First-principles data

At the DFT (PBE) level, tetragonal lead titanate shows an E − E(Pm3̄m) of -41.22 meV per atom. At the DFT (LDA) level, tetragonal lead zirconate [P4mm] (remark: doubtful: it includes the strain energy of another functional's geometry) shows an E − E(Pm3̄m) of -40.75 meV per atom.